Computed values

At the r²SCAN shifted to the HSE06 gap level, yttrium oxyhydroxide (YO(OH)) [P21/m, monoclinic] shows a refractive index at long wavelengths of 1.83, an electronic permittivity of 3.33, a refractive index at 589 nm of 1.85, a birefringence at long wavelengths of 0.049, a birefringence at 589 nm of 0.051 and a Abbe number of 51. When it is measured, the size of the birefringence is 0.01 (at 589 nm). According to r2SCAN, Li1 Ra1 S3 Y1 [Cmcm, orthorhombic] has a distance to the next valence band of 0.00 eV. According to r2SCAN, B7 Rh1 Y3 [Cmcm, orthorhombic] has an interband ε2 (3 eV) of 11 and an interband ε2 (5 eV) of 8.0. At the r²SCAN+rVV10 level, Cu1 Te3 Tl1 Zr1 [P21/m, monoclinic] shows a nearest neighbours (Cu–Te) of 2.60 Å, a nearest neighbours (Zr–Te) of 2.82 Å and a nearest neighbours (Tl–Te) of 3.37 Å.